First-principles data

Within transition-state theory on rev-vdW-DF2//r2SCAN+rVV10, the reaction O-H* + Ru(C6H6)(chd) → O-Ru(C6H6)(chd·H)* (Ru(C6H6)(chd) = (benzene)(1,3-cyclohexadiene)ruthenium) at a full inhibitor layer of bis(dimethylamino)dimethylsilane (bound by SiMe2(NMe2)2 + H* → SiC4H12N* + C2H7N; 2.1 per nm²), less one molecule per cell, on amorphous SiO2 with 4.1 OH per nm² (1.45 nm² cell, gas at 10 Pa) (remark: not checked against measurements; from a constrained structure, not a true saddle; one patch of a glass that a learned potential made; the reference layer relaxed to a lower form; the slab has a lower form; with estimated vibrations) is found to have an Arrhenius activation energy at 250 °C, relative to the adsorbed state of 1.89 eV, a log10 of the forward rate constant from the adsorbed state (s⁻¹) at 250 °C of -5.7, a log10 of the reverse rate constant in s⁻¹ at 250 °C of 1.5 and a log10(r_fwd / s⁻¹) per site at 250 °C, reverse reaction neglected of -13.6.

Within transition-state theory on ωB97M-V//r2SCAN+rVV10, the reaction N-H* + Hf(MeCp)2Me2 → N-Hf(MeCp)2Me* + CH4 (Hf(MeCp)2Me2 = dimethylbis(methylcyclopentadienyl)hafnium) on a-Si₃N₄ slab terminated by NH₂ (4.3 nm⁻²) and NH (4.3 nm⁻²) (2.33 nm² cell, gas at 10 Pa) (remark: r2SCAN+rVV10 missed its lab check on sticking probabilities; its edge-sharing tetrahedra may be unusually reactive; one patch of a glass that a learned potential made; the slab has a lower form) is found to have an Arrhenius activation energy at 250 °C, relative to the adsorbed state of 1.11 eV, a log10 of the forward rate constant from the adsorbed state (s⁻¹) at 250 °C of 0.0, a log10 of the reverse rate constant in s⁻¹ at 250 °C of -13.7 and a lg of the reactive collision probability at the surface at 250 °C of -9.5.